DFT results

DFT-r2SCAN run on lanthanum iridium silicide LaIrSi (P2₁3) finished: formation energy = -1.1 eV per atom
r²SCAN+rVV10 run on GdBrCl2 (Cmcm) finished: formation energy = -2.5 eV per atom
r²SCAN+rVV10 run on intermetallic Tc₃Pt (Pm3̄m) finished: formation energy = -0.1 eV per atom
DFT-HSE06 run on Cs3OCl (Pnma) finished: calculated band gap = 3.1 eV
r²SCAN+rVV10 run on Be₄GaAsTe₄ (Pmn2₁) finished: net magnetic moment = 0.0 μB per atom
r²SCAN run on AlN, doped with 10^17.85 cm⁻³ Mg, grown at 1400 °C with anion share 1 and 10^−1 bar of hydrogen, annealed at 800 °C (remark: hydrogen from H2 or its compound with the anion, whichever gives it the lower chemical potential; an upper limit) finished: log10 of the compensating charge per cm³ = 12
DFT-PBE run on H₃C-Si(O)-Si-SH dimer structure at ε = +1% finished: strain and crowding energy = 0.92 eV per dimer, ionisation energy = 4.51 eV
DFT-HSE06 run on cubic sodium selenoantimonate finished: calculated band gap = 1.9 eV